With HSE06 ΔSCF, we obtain for a Si atom (bonded to 3 O at 1.63 to 1.68 Å and 1 Si at 2.58 Å; 1.4 Å from the defect's centre; 2.0 Å into the amorphous SiO2 from the interface) at an O vacancy (charge 0; 3.1 Å into the amorphous SiO2 from the interface) in a stack of amorphous HfO2 film on amorphous SiO2 (remark: atoms' shifts narrowly missed their lab check; one small model of the interface; the frozen core made Si's shifts 12% too large in test molecules) a change in the same atom's Si 2p binding energy on introducing the defect of -0.75 eV.

With rev-vdW-DF2, we obtain for HBr surface species on a Mo5Si3(110) slab with silicon termination a ΔE_ZPE upon adsorption of -0.02 eV, a q_Bader(ads) of -0.25 e, an adsorption-induced work function change at a coverage of one adsorbate per 1.01 nm² of 0.41 eV and a top harmonic vibrational frequency of the adsorbed species of 1256 cm^-1.

With a collision-limit estimate on CCSD(T)//PBE0-D3(BJ), we obtain for the gas-phase reaction BH2F → BHF + H (remark: not checked against measurements) an upper bound on log10(k∞/s⁻¹) at 200 °C of -31.4, an upper bound on log10(k∞/s⁻¹) at 300 °C of -22.9 and an upper bound on log10(k∞/s⁻¹) at 400 °C of -17.0.

With RPBE-D3//r2SCAN+rVV10, we obtain for SiF4 adsorbed on Si(100)-(2×1), with one Cl on each dimer atom (coverage 0.85 per nm², intact) (remark: not checked against measurements) a binding energy to the surface (negative if bound) of -0.13 eV.

Calculations on an In atom (bonded to 5 O; to 4 O without the defect; 2.84 Å from the defect) at interstitial H (charge -1; as a hydroxyl; nearest metals Zn at 2.6 Å, In at 2.7 Å, In at 2.7 Å, In at 2.8 Å and Zn at 3.0 Å) in amorphous In-Ga-Zn oxide (In:Ga:Zn = 2:1:2) with HSE06 on r2SCAN geometries (remark: such values missed their lab check, which had only other elements; a learned potential made the glass; metals trap two of the electrons, and in HSE06 such forms are almost never as stable as charge +1; includes a lasting rearrangement of the glass) yield an indium-115 quadrupolar coupling C_Q of 139 MHz.

Calculations on a surface Cu atom (bonded to 9 Cu, and to F of the adsorbate; level with the adsorbate-free surface's top heavy atom; one of 3 alike) beside reacted FNO (split into F (on Cu) and NO (on Cu)) on uncovered (111) face of copper (surface coverage 1.14 nm⁻²) with r2SCAN+rVV10 (remark: other products may be lower) yield a shortest Cu–Cu bond length of 2.46 Å, a maximum Cu–Cu bond length of 2.64 Å and a Cu(surface)-F(adsorbate) bond distance of 2.05 Å.

Calculations on Ba3Zr2O7 [I4/mmm] with r2SCAN+rVV10 with PBEsol's Born charges and ε∞ (remark: functionals give different space groups) yield a static dielectric constant (at 0 K) of 36.

Calculations on the reaction CH3(g) + H* → CH4(g) (abstraction by a radical) at a surface Si atom on H-covered (0001) face of 4H-SiC (surface supercell of 0.98 nm²) with ωB97M-V//r2SCAN+rVV10 with a CCSD(T) cluster correction (remark: r2SCAN+rVV10 missed its lab check on barriers) yield a transition-state energy relative to the adsorbed state of 0.30 eV, an E_TS relative to separated reactants of 0.20 eV, a backward barrier from the adsorbed products of 1.02 eV and an overall energy barrier including desorption (largest rise from any state to a later one) of 0.30 eV.

Calculations on the reaction SiH3CH3(g) → SiH2CH3* + H* (dissociative adsorption) at the two atoms of one dimer (bare Si and bare Si) on clean Si0.5Ge0.5(001)-(2×1) surface, pseudomorphically strained to Si (−2.0% strain) (surface supercell of 2.36 nm²) with r2SCAN+rVV10 (remark: not checked against measurements; one random arrangement of the alloy) yield an energy of adsorption before reaction, with negative values for bound states of -0.52 eV and a reaction energy with the separated reactants as the zero of energy, to the product of -2.30 eV.

Calculations on an O vacancy (charge +2; 0.8 Å into the amorphous Al2O3 from the interface at the Ga face (0001) of GaN; nearest its centre are O at 1.5 Å, Al at 1.8 Å and O at 1.9 Å) in a stack of Al2O3/GaN(0001) interface with PBEsol on HSE06 geometries (remark: atoms' shifts narrowly missed their lab check; one small model of the interface; the glass has partly ordered; includes a wider rearrangement of the stack) yield an initial-state O 1s BE with the defect minus that without it, for one atom 1.5 Å from the defect center of 1.81 eV, an initial-state Al 2p BE with the defect minus that without it, for one atom 1.8 Å from the defect center of 0.63 eV, an initial-state O 1s BE with the defect minus that without it, for one atom 1.9 Å from the defect center of -0.05 eV, an initial-state Ga 2p BE with the defect minus that without it, for one atom 2.2 Å from the defect center of 1.68 eV, an initial-state Al 2p BE with the defect minus that without it, for one atom 2.3 Å from the defect center of 0.75 eV and an initial-state N 1s BE with the defect minus that without it, for one atom 2.9 Å from the defect center of 1.01 eV.

With PBEsol ΔSCF on r2SCAN+rVV10 geometries, we obtain for a C atom (bonded to 3 H and C) of intact adsorbed acetic acid on uncovered (110) face of tungsten (surface coverage 0.88 nm⁻²) (remark: not checked against measurements; at best metastable, as a reacted form is lower) a binding-energy shift ΔE_B of the C 1s level from that of C bound to 3 H and one C in gaseous AcOH after addition of the adsorbate-free surface's work function φ of -1.81 eV.

Calculations on wurtzite Al0.75Sc0.25N with substitutional Zn (8.33% of cations) and substitutional O (8.33% of anions) (no applied stress, one SQS realization with cell contents Al32Sc12Zn4N44O4) with HSE06 (remark: this method missed its lab check) yield a calculated band gap (counting any defect levels) of 4.5 eV.